| Crystal | System | Theory | Remark | Si 2p chemical shift relative to the same atom in the absence of the defect [eV] |
|---|---|---|---|---|
| SiO2 on Si(001) (model 3) | Si atom (bonded to 1 H at 1.69 Å and 4 Si at 2.34 to 2.49 Å; bonded to the added H; 7.8 Å into the Si from the interface) at interstitial H (charge -1; 8.9 Å into the Si from the interface) in a stack | r2SCAN ΔSCF on HSE06 geometries | atoms' shifts narrowly missed their lab check; one small model of the interface; the frozen core made Si's shifts 12% too large in test molecules | -0.44 |